Calculations on a (112) slab of AgAlGeO4 [I-4] (terminated by half a layer of O over AgAlGe, from the bulk band edges) with r2SCAN meta-GGA yield an ionization energy of 6.42 eV.

Calculations on a (001) slab of Ca3SnS4 [P4/mmm] (terminated by half a layer of SnS over CaS, from the bulk band edges) with r2SCAN meta-GGA yield an ionization energy of 4.18 eV.

Calculations on a (100) slab of C7H7KO6S [P-1] (terminated by H2O2 over 2 H, from the bulk band edges) with HSE06 hybrid DFT yield an ionization energy of 7.38 eV.

With r2SCAN meta-GGA, we obtain for the (001) surface of Cs2Li2GeO4 [P-1] (ending in Cs over O, from the bulk band edges) an ionization energy of 3.15 eV.

Calculations on a (10-11) slab of Sr6Ni5O15 [R32] (terminated by SrO over Ni, from the bulk band edges) with HSE06 hybrid DFT yield an ionization energy of 5.05 eV.

Calculations on a (0001) slab of WMo3S8 [P-6m2] (terminated by S over Mo, S, S, Mo, S, S and Mo, from the bulk band edges) with r²SCAN+rVV10 yield an ionization energy of 5.43 eV.

Calculations on the (011) surface of NaGe3P3 [Pmc21] (ending in Ge over Na, from the bulk band edges) with HSE06 hybrid DFT yield an ionization energy of 4.81 eV.

Calculations on a (010) slab of magnesium chromate(VI) (MgCrO4) [C2/m] (terminated by 2 O (out of 6 O) over Mg, Cr, 4 O (out of 6 O) and Mg2Cr2O4, from the bulk band edges) with r2SCAN meta-GGA yield an ionization energy of 7.47 eV.

Calculations on a (001) slab of trirutile CrTa2O6 [P42/mnm] (terminated by half a layer of CrO2 over TaO2, from the bulk band edges) with r2SCAN meta-GGA yield an ionization energy of 4.42 eV.

Calculations on a (11-1) slab of Ba8Ni6N7 [C2/c] (terminated by Ni (out of BaNi) over half a layer of Ba, Ba (out of BaNi) and N, from the bulk band edges) with r2SCAN meta-GGA yield an ionization energy of 2.32 eV.

With r2SCAN meta-GGA, we obtain for a (010) slab of Ag2PdSnF8 [P-1] (terminated by Ag over F, from the bulk band edges) an ionization energy of 6.61 eV.

Calculations on the (112) surface of RhVO4 [Cmcm] (ending in 2 O over O, from the bulk band edges) with r2SCAN meta-GGA yield an ionization energy of 6.49 eV.

With r2SCAN meta-GGA, we obtain for a (100) slab of double perovskite Ba2YSbO6 [Fm-3m] (terminated by O over 2 Ba, from the bulk band edges) an ionization energy of 4.35 eV.

With HSE06 hybrid DFT, we obtain for a (110) slab of SrInF5 [C2/c] (terminated by F over F and Sr, from the bulk band edges) an ionization energy of 10.12 eV.

With HSE06 hybrid DFT, we obtain for a (11-22) slab of barium calcium carbonate (BaCa(CO3)2) [P321] (terminated by O over 2 O, O, O and CaC, from the bulk band edges) an ionization energy of 6.89 eV.

With HSE06 hybrid DFT, we obtain for a (011) slab of Pb6O4(BO3)(NO3) [Pmmn] (terminated by O over O, from the bulk band edges) an ionization energy of 6.23 eV.

Calculations on a (001) slab of zinc selenite (ZnSeO3) [Pbca] (terminated by O over Zn, from the bulk band edges) with r2SCAN meta-GGA yield an ionization energy of 7.07 eV.

With HSE06 hybrid DFT, we obtain for a (001) slab of Ba2ZnSi2O7 [C2/c] (terminated by half a layer of ZnO over O, from the bulk band edges) an ionization energy of 7.77 eV.

Calculations on the (110) surface of Sr2SnO4 [Cmce] (ending in O over O and Sr, from the bulk band edges) with r2SCAN meta-GGA yield an ionization energy of 5.93 eV.

Calculations on the (11-1) surface of CsHg5Cl11 [C2/m] (ending in half a plane of CsCl2 over Cl, from the bulk band edges) with r²SCAN+rVV10 yield an ionization energy of 6.99 eV.

Calculations on a (101) slab of RhSbO4 [I41md] (terminated by Sb over O, from the bulk band edges) with r2SCAN meta-GGA yield an ionization energy of 4.58 eV.

With r2SCAN meta-GGA, we obtain for a (111) slab of half-Heusler titanium nickel stannide (terminated by Sn over Ni, from the bulk band edges) an ionization energy of 4.41 eV.

With HSE06 hybrid DFT, we obtain for the (010) surface of γ-CuMoO4 [P-1] (ending in O over MoO, Cu, O, O and O, from the bulk band edges) an ionization energy of 8.30 eV.

Calculations on a (110) slab of zirconium(IV) oxide (ZrO2) [Pca21] (terminated by 2 O over O, from the bulk band edges) with HSE06 hybrid DFT yield an ionization energy of 6.89 eV.